{"formula": "Se7Ta2TeW2", "sg": "Pm", "case": "Va_W[0] center (next to 4 Se and 2 Te), 24-site supercell, all Δμ = 0 relative to the elemental phases", "xc": "rVV10", "E_f [eV]": 1.92}
{"formula": "Ga3RhSn2Y3", "sg": "P-62m", "case": "(10-10) facet, slab thickness = 6.2 Å", "xc": "r2SCAN meta-GGA", "remark": "doubtful", "near-Fermi-level density of states (DOS, window half-width ≈ 0.2 eV) [states/eV per atom]": 0.585}
{"formula": "karelianite (O3V2)", "case": "Pb_V center, 1-in-16 replacement", "xc": "r2SCAN+rVV10", "near-Fermi-level density of states (DOS, window half-width ≈ 0.4 eV) [states/eV per atom]": 0.412, "spin polarization near the Fermi level [%]": 99.49, "total spin magnetic moment of the cell [Bohr magnetons]": 29, "highest spin moment of any atom [Bohr magnetons]": 1.722}
{"formula": "AlPt7", "sg": "Fm-3m", "case": "Va_Pt[0] center (next to 2 Al and 10 Pt), Al-rich environment, 32 atoms per supercell", "xc": "HSE06 hybrid DFT", "remark": "doubtful: it includes the strain energy of another functional's geometry", "E_f [eV]": 0.62}
{"formula": "AuCuO4Rb2", "sg": "Amm2", "xc": "HSE06 hybrid DFT", "mass density [g/cm3]": 4.874, "average nearest-neighbour interatomic distance [Å]": 2.098, "average distance from Cu to its 4 nearest neighbors [Å]": 1.828, "average distance from Au to its 4 nearest neighbors [Å]": 1.991}
{"formula": "PtS4Se2SnTi", "sg": "Cm", "xc": "RPA@r2SCAN", "formation enthalpy [eV atom⁻¹]": -0.76}
{"formula": "ZrMoN2", "sg": "P31m", "xc": "GGA-PBEsol", "remark": "without LO-TO splitting", "ω_max(Γ) [cm-1]": 678}
{"formula": "AlPd2Y", "sg": "P63/mmc", "case": "Si_Al center, 1-in-8 replacement", "xc": "r2SCAN+rVV10", "substitutional energy [eV]": 0.17}
{"formula": "K4ZnAsP", "sg": "R3m", "case": "Cs substituting for K (next to 3 As, 6 K and 1 P), 1 in 16", "xc": "r2SCAN meta-GGA", "substitutional energy [eV]": 0.18}
{"formula": "In2Ga3As4Bi", "sg": "F222", "xc": "r2SCAN meta-GGA", "V/N [A^3/atom]": 26.8}
{"formula": "Al4Fe3Mn2", "case": "slab model of the (10-10) surface, about 14 Å thick, orientation given in the ordered crystal's axes, with gallium in place of the outermost aluminum", "xc": "GGA-PBEsol", "near-Fermi-level density of states (DOS, window half-width ≈ 0.2 eV) [states/eV per atom]": 0.846, "spin polarization near the Fermi level [%]": -19.10, "highest spin moment of any atom [Bohr magnetons]": 3.315}
{"formula": "PtS2Se2V", "sg": "C2/m", "xc": "rVV10", "incompressibility [GPa]": 50}
{"formula": "Cu4PdTa", "sg": "F-43m", "case": "Ag_Pd center, 1-in-4 replacement", "xc": "TM", "near-Fermi-level density of states (DOS, window half-width ≈ 0.4 eV) [states/eV per atom]": 0.446}
{"formula": "AuBi5Ca8", "sg": "I-4", "case": "Ca_Bi[0] center (site 2 of 2), 28-atom simulation cell", "xc": "HSE12s", "total spin magnetic moment of the cell [Bohr magnetons]": 1, "highest spin moment of any atom [Bohr magnetons]": 0.075}
{"formula": "Al2SnSe", "sg": "I-42d", "xc": "PET-OMAD-S+D3(BJ) (machine-learned potential)", "formation enthalpy [eV atom⁻¹]": -0.14}
{"formula": "RhSb2Zr6", "sg": "P31m", "xc": "HSE06 hybrid DFT", "near-Fermi-level density of states (DOS, window half-width ≈ 0.4 eV) [states/eV per atom]": 0.562}